Computed values

DFT (PBE) predicts that Ca2SnSb (Amm2) has a near-Fermi-level density of states (DOS, window half-width ≈ 0.2 eV) of 0.562 states/eV per atom and an average band velocity magnitude at EF of 4.783 10⁵ m/s.